Simulation summary

| crystal | symmetry | system | method | remark | result |
|---|---|---|---|---|---|
| WSi2 | I4/mmm | brittle cleavage parallel to the (103) crystallographic plane, C11b, W–Si/W–Si cleavage, interplanar distance 2.00 Å at the cut | RPBE on rescaled r2SCAN geometries | not checked against measurements | Griffith work of fracture after relaxation in a 1×1 in-plane cell (both fracture surfaces together) 4.44 J m⁻²; rigid W_sep (both faces together, unrelaxed) 4.76 J m⁻²; rigid-block cohesive strength estimated at the separation of maximum traction in r2SCAN 41.7 GPa |
| clean Cu2O(111) surface | - | ordered monolayer of the sulfonic acid C6H6O3S (R-SO3H → RSO3* + H*, R = phenyl, H* on a surface anion) | r2SCAN+rVV10 on rev-vdW-DF2 geometries | this kind of calculation missed its lab check; a non-stoichiometric surface may be more stable; at one density or more, not every molecule is bonded to the surface; at one density or more, protons moved, so the layer isn't quite the equation's product; at one density or more, includes a rearrangement of the surface | energetically most favourable coverage on a per-molecule basis, of 3.23 and 4.84 3.23 molecules/nm² |